{"compound": "a Si dangling bond (backed by one Ge, one O and one Si) near the interface of HfO2/SiO2 on Si0.75Ge0.25(001) strained to Si", "system": "0.6 Å into the Si0.75Ge0.25 from interface 1, the upper (001) face of Si0.75Ge0.25 against SiO2, total charge 0, reaction: Si• + H2S → Si-SH + H", "method": "HSE06", "remark": "one path at one site in one model; the released atom ends up bonded, not free; an end point may not be fully relaxed; not checked against measurements", "initial-state energy relative to the isolated neutral dangling bond and gas-phase H2S [eV]": 0.98}